hexagonal tungsten disilicide in P6222, no. 180, thallium replacing silicon (TlSi), 1 of 18 replaced / HSE06 hybrid DFT / calculated gap between filled and empty levels 0.000 eV
Mo-Mn-Fe-Al compound MoMnFeAl in P4mm, no. 99, copper replacing manganese (CuMn), 1 of 8 replaced / vdW-DF-cx / density of states within about 0.4 eV of the Fermi level 0.685 states/eV per atom